Calculated properties

H2 adsorbed on a full inhibitor layer of acetic acid (bound by AcOH + OH* → C2H3O2* + H2O; 4.1 per nm²) on a-MoO3 surface (4.1 OH nm⁻²) representing the native oxide of molybdenum (lateral cell area 1.46 nm², under 10 Pa of gas) was studied in transition-state theory on optB88-vdW//r2SCAN+rVV10 (remark: r2SCAN+rVV10 missed its lab check on layers' densities and losses; one patch of a glass that a learned potential made; the reference surface relaxed to a lower form), where its log10 of the equilibrium fractional coverage by the intact molecule at 250 °C, ignoring reactions equals -7.5.
Within transition-state theory on rev-vdW-DF2//r2SCAN+rVV10, HfCl4 adsorbed on a full inhibitor layer of butyl(dimethylamino)dimethylsilane (bound by SiMe2(nBu)(NMe2) → SiC8H20N* + ½ H2; 1.9 per nm²), less one molecule per cell, on bare Ru(0001) (1.57 nm² cell, gas at 10 Pa) (remark: not checked against measurements; with estimated vibrations) is found to have a log10 of the equilibrium fractional coverage by the intact molecule at 250 °C, ignoring reactions of 0.0.
H2 adsorbed on a full inhibitor layer of 1-octanethiol (bound by OctSH + OH* → C8H17S* + H2O; 4.5 per nm²) on amorphous Al2O3 surface bearing 7.2 OH groups per nm² (lateral cell area 1.11 nm², under 10 Pa of gas) was studied in transition-state theory on ωB97M-V//r2SCAN+rVV10 (remark: r2SCAN+rVV10 missed its lab check on layers' densities and losses; one patch of a glass that a learned potential made; the slab has a lower form), where its log10 of the equilibrium fractional coverage by the intact molecule at 250 °C, ignoring reactions equals -8.7.
Within transition-state theory on optB88-vdW//r2SCAN+rVV10, H2 adsorbed on hydroxylated monoclinic ZrO2(-111), with 4.5 bridging OH per nm², carrying the product of O-H* + MoCp2H2 → O-MoH2(C5H5)* + CpH (1.33 nm² cell, gas at 10 Pa) (remark: not checked against measurements) is found to have a log10 of the equilibrium fractional coverage by the intact molecule at 250 °C, ignoring reactions of -8.0.
Within transition-state theory on optB88-vdW//r2SCAN+rVV10, trihydrido(trimethylamine)aluminium adsorbed on a full inhibitor layer of butanethiol (bound by BuSH → C4H9S* + ½ H2; 6.1 per nm²), less one molecule per cell, on clean copper (111) surface (lateral cell area 1.48 nm², under 10 Pa of gas) (remark: not checked against measurements; it binds more strongly between the inhibitors; rates may be too high at low temperature; with estimated vibrations) is found to have a log10 of the equilibrium fractional coverage by the intact molecule at 250 °C, ignoring reactions of -7.7.
MoF6 adsorbed on a full inhibitor layer of (dimethylamino)trimethylsilane (bound by SiMe3(NMe2) → SiC5H14N* + ½ H2; 2.0 per nm²), less one molecule per cell, on bare W(110) (1.48 nm² cell, gas at 10 Pa) was studied in transition-state theory on optB88-vdW//r2SCAN+rVV10 (remark: not checked against measurements; with estimated vibrations), where its log10 of the equilibrium fractional coverage by the intact molecule at 400 °C, ignoring reactions equals 0.0.
H2O adsorbed on a full inhibitor layer of acetic acid (bound by AcOH + OH* → C2H3O2* + H2O; 6.7 per nm²) on amorphous HfO2 with 6.7 OH per nm² (1.19 nm² cell, gas at 10 Pa) was studied in transition-state theory on rev-vdW-DF2//r2SCAN+rVV10 (remark: r2SCAN+rVV10 missed its lab check on layers' densities and losses; one patch of a glass that a learned potential made), where its log10 of the equilibrium fractional coverage by the intact molecule at 250 °C, ignoring reactions equals -6.9.
Tricarbonyl(trimethylenemethane)ruthenium adsorbed on a full inhibitor layer of butanal (bound by butanal → C4H7O* + ½ H2; 6.1 per nm²), less one molecule per cell, on clean cobalt (0001) surface (lateral cell area 1.47 nm², under 10 Pa of gas) was studied in transition-state theory on r2SCAN+rVV10 (remark: not checked against measurements; the reference layer relaxed to a lower form; with estimated vibrations), where its log10 of the equilibrium fractional coverage by the intact molecule at 250 °C, ignoring reactions equals -10.8.
Within transition-state theory on optB88-vdW//r2SCAN+rVV10, H2 adsorbed on amorphous WO3 with 4.1 OH per nm² (a model of tungsten's native oxide), carrying the product of O-H* + Ru(dmpd)2 → O-Ru(dmpd)* + Hdmpd (lateral cell area 1.46 nm², under 10 Pa of gas) (remark: not checked against measurements; one patch of a glass that a learned potential made; the precursor's own reaction is doubtful) is found to have a log10 of the equilibrium fractional coverage by the intact molecule at 250 °C, ignoring reactions of -7.5.
Within transition-state theory on optB88-vdW//r2SCAN+rVV10, HfCl4 adsorbed on a full inhibitor layer of aniline (bound by aniline + OH* → C6H6N* + H2O; 3.3 per nm²) on hydroxylated hexagonal La2O3(0001), with 10.0 OH per nm² (1.20 nm² cell, gas at 10 Pa) (remark: not checked against measurements; the slab has a lower form; the surface has many forms, and lower ones may exist; with estimated vibrations) is found to have a log10 of the equilibrium fractional coverage by the intact molecule at 250 °C, ignoring reactions of -8.3.
Bis(N,N'-diisopropylacetamidinato)cobalt adsorbed on amorphous SiO2 surface bearing 4.1 OH groups per nm² (lateral cell area 1.45 nm², under 10 Pa of gas) was studied in transition-state theory on optB88-vdW//r2SCAN+rVV10 (remark: not checked against measurements; one patch of a glass that a learned potential made; the slab has a lower form), where its log10 of the equilibrium fractional coverage by the intact molecule at 250 °C, ignoring reactions equals -0.3.
Within transition-state theory on ωB97M-V//r2SCAN+rVV10, bis(ethylcyclopentadienyl)ruthenium adsorbed on a full inhibitor layer of octylphosphonic acid (bound by OctPO3H2 + NH2* → PC8H18O3* + NH3; 4.3 per nm²) on amorphous Si3N4, surface groups: 4.3 NH2/nm² + 4.3 NH/nm² (lateral cell area 1.16 nm², under 10 Pa of gas) (remark: not checked against measurements; one patch of a glass that a learned potential made; the slab has a lower form; with estimated vibrations) is found to have a log10 of the equilibrium fractional coverage by the intact molecule at 250 °C, ignoring reactions of -8.2.
Within transition-state theory on optB88-vdW//r2SCAN+rVV10, bis(acetylacetonato)dicarbonylruthenium adsorbed on a full inhibitor layer of aniline (bound by aniline → C6H6N* + ½ H2; 4.5 per nm²) on clean (100)-oriented TiN surface (lateral cell area 1.78 nm², under 10 Pa of gas) (remark: not checked against measurements; with estimated vibrations) is found to have a log10 of the equilibrium fractional coverage by the intact molecule at 250 °C, ignoring reactions of -8.0.
H2 adsorbed on wurtzite CoO(0001) with 5.7 bridging OH per nm² (a model of cobalt's native oxide), carrying the product of Mo(CO)6 → Mo(CO)5* + CO (lateral cell area 1.40 nm², under 10 Pa of gas) was studied in transition-state theory on r2SCAN+rVV10 (remark: not checked against measurements), where its log10 of the equilibrium fractional coverage by the intact molecule at 250 °C, ignoring reactions equals -7.6.
Within transition-state theory on ωB97M-V//r2SCAN+rVV10, H2 adsorbed on Si(100)-(2×1), with one H on each dimer atom, carrying the product of Si-H* + Ru(C6H6)(chd) → Si-Ru(C6H6)(chd·H)* (lateral cell area 1.18 nm², under 10 Pa of gas) (remark: not checked against measurements) is found to have a log10 of the equilibrium fractional coverage by the intact molecule at 250 °C, ignoring reactions of -6.9.
MoO2Cl2 adsorbed on a full inhibitor layer of butanethiol (bound by BuSH → C4H9S* + ½ H2; 7.0 per nm²), less one molecule per cell, on bare Rh(111) (0.99 nm² cell, gas at 10 Pa) was studied in transition-state theory on rev-vdW-DF2//r2SCAN+rVV10 (remark: not checked against measurements; its electronic state is in doubt; r2SCAN+rVV10's magnetism here may be an artefact; the reference layer relaxed to a lower form; with estimated vibrations), where its log10 of the equilibrium fractional coverage by the intact molecule at 400 °C, ignoring reactions equals -8.7.